r2SCAN+U run on VSi2O6 (C2/c) finished: mass density = 3.30 g/cm3
r2SCAN+U run on Ca2AlMoO5 (Cc) finished: theoretical direct gap E_g^dir = 2.83 eV
DFT-r2SCAN run on MgPd5Te (P4/mmm) finished: 4d orbital population per Pd atom (occupied states) = 9.4, barycentre of the filled part of the Pd 4d band referenced to the Fermi energy = -2.85 eV, 5s orbital population per Te atom (occupied states) = 1.7, barycentre of the filled part of the Te 5s band referenced to the Fermi energy = -12.87 eV, 5p orbital population per Te atom (occupied states) = 4.0, barycentre of the filled part of the Te 5p band referenced to the Fermi energy = -4.96 eV
DFT-r2SCAN run on Hf2Pt2CuZn (Ibam) finished: 3d orbital population per Zn atom (occupied states) = 10, barycentre of the filled part of the Zn 3d band referenced to the Fermi energy = -7.55 eV
DFT-r2SCAN run on Ca2Ni4GeP3 (P-4m2) finished: absorption cross section per particle volume (C_abs/V) for a small sphere immersed in water, 400 to 700 nm = 27 μm²/μm³, absorption cross section per particle volume (C_abs/V) for a small sphere immersed in water, 700 to 1350 nm = 7.4 μm²/μm³
DFT-r2SCAN run on NaTlHgF6 (P42nm) finished: convex hull distance ΔE_hull = 29 meV atom⁻¹, cohesion energy = 3.08 eV/atom, mass density = 6.37 g/cm3, formation energy E_f calculated with spin–orbit coupling (SOC) = -2.072 eV/atom
DFT-r2SCAN run on Li2AcNpF8 (I-4) finished: magnetization M = 0.0 μB per atom
DFT-r2SCAN run on CaY2Pt3 (P4/mmm) finished: 4d orbital population per Y atom (occupied states) = 2.1, barycentre of the filled part of the Y 4d band referenced to the Fermi energy = -3.17 eV, 5d orbital population per Pt atom (occupied states) = 9.2, barycentre of the filled part of the Pt 5d band referenced to the Fermi energy = -3.30 eV